Within optB88-vdW//rev-vdW-DF2, *BH3 → *BH2 + *H over Ir(111) (remark: the same calculation in rev-vdW-DF2 missed its lab check; the saddle is mainly another motion than the bond's breaking; further bonds break past the saddle) is found to have an ETS − EIS, with the adsorbed reactant as initial state of 0.00 eV and an ETS − E(gas-phase reactant) of -2.49 eV. the reaction MoH(EtCp)* → Mo(EtCp)* + H* on Mo(110) was studied in rev-vdW-DF2 (remark: this method missed its lab check), where its ETS − EIS, with the adsorbed reactant as initial state equals 0.54 eV. Within RPBE//rev-vdW-DF2, the reaction cyclo[CH(SiCl2)CHCHCHCH]* → cyclo[CH(SiCl)CHCHCHCH]* + Cl* on Ni/Si-terminated NiSi(010) (axes b < a < c) (remark: the saddle has no imaginary mode on a rigid slab) is found to have an ETS − EIS, with the adsorbed reactant as initial state of 0.45 eV. Within r²SCAN+rVV10//rev-vdW-DF2, Ti(CH3)2* → Ti(CH2)(CH3)* + H* on N/Ti-terminated TiN(100) (remark: the same calculation in rev-vdW-DF2 missed its lab check; the barrier may be too low, as DFT didn't follow the whole path; the top lies below the separated reactants or products) is found to have an ETS − EIS, with the adsorbed reactant as initial state of 0.70 eV. the reaction Ti(N(CH3)2)* → Ti(CH3NCH2)* + H* on Si/Ti-terminated C54-TiSi2(131) (axes a < b < c) was studied in rev-vdW-DF2 (remark: this method missed its lab check; the barrier may be too low, as DFT didn't follow the whole path), where its ETS − EIS, with the adsorbed reactant as initial state equals 0.58 eV. Within rev-vdW-DF2, the reaction MoH2Cp2* → MoH2(cyclo[CCHCHCHCH])(Cp)* + H* on Si-terminated hexagonal MoSi2(10-11) (remark: this method missed its lab check) is found to have an ETS − EIS, with the adsorbed reactant as initial state of 0.87 eV and an ETS − E(gas-phase reactant) of -0.37 eV. Within r²SCAN+rVV10//rev-vdW-DF2, *CH2OH → *HCHO + *H on Mo3Si(110) (Si-terminated) (remark: the same calculation in rev-vdW-DF2 missed its lab check) is found to have an ETS − EIS, with the adsorbed reactant as initial state of 0.90 eV. Within r²SCAN+rVV10//rev-vdW-DF2, the reaction Mo(NH2)Cl* → Mo(HCl)(NH)* on Mo/N-terminated β-Mo2N(001) (remark: the same calculation in rev-vdW-DF2 missed its lab check; the program warned about an electronic state) is found to have an ETS − EIS, with the adsorbed reactant as initial state of 2.78 eV. Within optB88-vdW//rev-vdW-DF2, CH2C* → CHC* + H* on Hf/N-terminated HfN(100) (remark: the same calculation in rev-vdW-DF2 missed its lab check; the program warned about an electronic state) is found to have an ETS − EIS, with the adsorbed reactant as initial state of 0.29 eV. Within r²SCAN+rVV10//rev-vdW-DF2, *TiH(CH3)Cl2 → *Ti(CH3)Cl2 + *H on Al3Ti(110) (Al-terminated) (remark: the same calculation in rev-vdW-DF2 missed its lab check) is found to have an ETS − EIS, with the adsorbed reactant as initial state of 0.87 eV. the dissociation step *CH2NH → *CH2 + *NH on the (10-15) facet of Ru was studied in rev-vdW-DF2 (remark: this method missed its lab check), where its ETS − EIS, with the adsorbed reactant as initial state equals 1.23 eV and its ETS − E(gas-phase reactant) equals -1.13 eV. Within RPBE//rev-vdW-DF2, loss of one H from AlH3(N(CH3)3)* to form AlH2(N(CH3)3)* and H* on mixed Al/Ir-terminated IrAl(110) (remark: it probably has a faster way to split) is found to have an ETS − EIS, with the adsorbed reactant as initial state of 0.15 eV and an ETS − E(gas-phase reactant) of -2.60 eV. *C2H6 → *C2H5 + *H over Rh(211) was studied in optB88-vdW//rev-vdW-DF2 (remark: the same calculation in rev-vdW-DF2 missed its lab check), where its ETS − EIS, with the adsorbed reactant as initial state equals 0.53 eV and its ETS − E(gas-phase reactant) equals 0.12 eV. *CH3CH → *CH3C + *H on Mo5Si3(110) (Si-terminated) was studied in r²SCAN+rVV10//rev-vdW-DF2 (remark: the same calculation in rev-vdW-DF2 missed its lab check), where its ETS − EIS, with the adsorbed reactant as initial state equals 0.58 eV. the reaction Ni(cyclo[CCHCHCHCH])(NO)* → Ni(NO)* + cyclo[CCHCHCHCH]* on Ni-terminated δ-Ni2Si(100) (axes b < a < c) was studied in r²SCAN+rVV10//rev-vdW-DF2 (remark: the same calculation in rev-vdW-DF2 missed its lab check), where its ETS − EIS, with the adsorbed reactant as initial state equals 0.57 eV. Within rev-vdW-DF2, the reaction Al(N(CH3)2)3Cl* → Al(N(CH3)2)3* + Cl* on Al-terminated θ-CuAl2(001) (remark: this method missed its lab check) is found to have an ETS − EIS, with the adsorbed reactant as initial state of 0.95 eV. the reaction Al(CH3CH(CH2)CH3)(Cp)* → Al(Cp)* + CH3CH(CH2)CH3* on Al-terminated Al3Ta(110) was studied in optB88-vdW//rev-vdW-DF2 (remark: the same calculation in rev-vdW-DF2 missed its lab check; an earlier saddle may be higher), where its ETS − EIS, with the adsorbed reactant as initial state equals 0.48 eV. the surface reaction SiHCl* → SiCl* + H* on the Si-terminated IrSi(011) surface (axes b < a < c) was studied in rev-vdW-DF2 (remark: this method missed its lab check; the saddle has no imaginary mode on a rigid slab), where its ETS − EIS, with the adsorbed reactant as initial state equals 0.33 eV. CHNH2* → CNH2* + H* on the Si-terminated tetragonal WSi2(112) surface was studied in r²SCAN+rVV10//rev-vdW-DF2 (remark: the same calculation in rev-vdW-DF2 missed its lab check; the surface itself rearranges), where its ETS − EIS, with the adsorbed reactant as initial state equals 1.06 eV. Within r²SCAN+rVV10//rev-vdW-DF2, the fragmentation Ta(NH2)I(a) → TaI(a) + NH2(a) on (10-11)-oriented ε-TaN with nitrogen termination (remark: the same calculation in rev-vdW-DF2 missed its lab check) is found to have an ETS − EIS, with the adsorbed reactant as initial state of 0.71 eV. SiHCl* → SiH* + Cl* on Co/Si-terminated CoSi(100) was studied in rev-vdW-DF2 (remark: this method missed its lab check), where its ETS − EIS, with the adsorbed reactant as initial state equals 0.16 eV. the reaction Ru(C2H5)Cl(CO)3* → RuCl(CO)3* + C2H5* on Al-terminated RuAl(100) was studied in RPBE//rev-vdW-DF2, where its ETS − EIS, with the adsorbed reactant as initial state equals 0.64 eV. Within rev-vdW-DF2, CH2NH* → CHNH* + H* on Al/Co-terminated CoAl(110) (remark: this method missed its lab check) is found to have an ETS − EIS, with the adsorbed reactant as initial state of 0.07 eV and an ETS − E(gas-phase reactant) of -1.94 eV. *CoCl2 → *CoCl + *Cl on CoSi2(111) (Si-terminated) was studied in optB88-vdW//rev-vdW-DF2 (remark: the same calculation in rev-vdW-DF2 missed its lab check), where its ETS − EIS, with the adsorbed reactant as initial state equals 0.26 eV and its ETS − E(gas-phase reactant) equals -3.11 eV. the SiCl3* → SiCl2* + Cl* step on ruthenium/silicon-terminated CsCl-type RuSi(110) was studied in r²SCAN+rVV10//rev-vdW-DF2 (remark: the same calculation in rev-vdW-DF2 missed its lab check; the saddle is mainly another motion than the bond's breaking), where its ETS − EIS, with the adsorbed reactant as initial state equals 0.90 eV. the reaction Al(CH3)2(Cp)* → Al(CH3)2* + (Cp)* on Al-terminated γ-TiAl(110) was studied in optB88-vdW//rev-vdW-DF2 (remark: the same calculation in rev-vdW-DF2 missed its lab check; only an estimate, as no saddle converged; further bonds break past the saddle), where its ETS − EIS, with the adsorbed reactant as initial state equals 0.37 eV and its ETS − E(gas-phase reactant) equals -0.73 eV. *BHBr → *BH + *Br over W(110) was studied in rev-vdW-DF2 (remark: this method missed its lab check), where its ETS − EIS, with the adsorbed reactant as initial state equals 0.20 eV.